Calculated properties

A surface Ru atom (bonded to O and 9 Ru, and to O of the adsorbate; 1.1 Å below the adsorbate-free surface's top heavy atom; one of 2 alike) beside intact adsorbed hexafluoroacetylacetone (enol) on Ru(0001), with a quarter layer of O in hcp hollows (2×2) (coverage 0.99 per nm²) was studied in r²SCAN+rVV10, where its Ru–O bond length equals 2.02 Å, its minimum Ru–Ru bond length equals 2.52 Å, its longest Ru-Ru bond distance equals 2.88 Å and its Ru–O bond length to the adsorbate equals 2.25 Å.